Computed values

Q: What does r²SCAN give for Sc4SeS5 (C2/m) (at 300 K)?
A: The force from third-order IFCs as % of that from second-order IFCs at classical thermal displacements is 19, the four-phonon percentage of the total scattering rate of heat-carrying phonons is 6 and the percentage contribution of tunneling to thermal conductivity is 4.

Task: estimate the HSE06 with spin–orbit coupling result for electrons in Bi4V2O11 (Cm).
Answer: S (900 K, doping 1e+18 cm⁻³) -661 μV K⁻¹, S (900 K, doping 1e+19 cm⁻³) -463 μV K⁻¹, S (900 K, doping 1e+20 cm⁻³) -271 μV K⁻¹ and S (900 K, doping 1e+21 cm⁻³) -114 μV K⁻¹

Q: What does r2SCAN with spin–orbit coupling give for ZrCoP (Pnma) (remark: The undoped crystal's own electrons and holes change the coefficient by 10 μV/K or more up to 10²¹ per cm³ at 300 K, up to 10²¹ at 600 K and up to 10²¹ at 900 K, and the second set's often at heavier doping and lower temperature too. Those values, of which some even have their sign reversed, hang on the overlap, and on giving electrons and holes the same relaxation time. r2SCAN can close a real gap. HSE06 gives these bands no gap)?
A: The undoped conductivity σ along lattice vector c divided by scattering time τ at room temperature is 19 ×10¹⁸ per Ω m s, the undoped conductivity σ along lattice vector c divided by scattering time τ at 600 K is 28 ×10¹⁸ per Ω m s and the undoped conductivity σ along lattice vector c divided by scattering time τ at 900 K is 37 ×10¹⁸ per Ω m s.

Task: estimate the r2SCAN+rVV10 result for PbBi2Po2S2 (R-3m) (for T = 300 K).
Answer: lattice component of thermal conductivity (κ_l) 1.0 W/(m·K), lattice thermal conductivity κ_pure of isotopically pure material 1.0 W/(m·K), phonon thermal conductivity κ_ph in grains of size 100 nm 0.81 W/(m·K), lattice thermal diffusivity 0.77 mm²/s, isochoric heat capacity per unit volume 1.31 MJ/(m³ K) and specific-heat-weighted anharmonic phonon linewidth in percent of frequency 7.7